Calculated properties

crystal	symmetry	system	theory	result
HfZr4CN4	Imm2	+1.5% shear strain between [100] and [001]	LDA	calculated bandgap 0.0 eV
rhombohedral Bi1 K1 O2	R-3m	-	PBEsol	elastic constant C33 110.7 GPa; elastic constant C44 34.02 GPa; VRH Poisson's ratio 0.273; longitudinal wave speed c_L in a polycrystal 4.337 km s⁻¹; transverse sound velocity v_t of the polycrystalline aggregate 2.425 km s⁻¹; θ_D from elastic constants 311.4 K
CsCrP2Te7	C2	+2% uniaxial strain along [100]	PW91	max. atomic spin moment m_s 2.687 μB
tetragonal Ca2 Hf1 O6 Zr1	P4mm	-	SCAN	conduction-band effective mass 0.56 m_0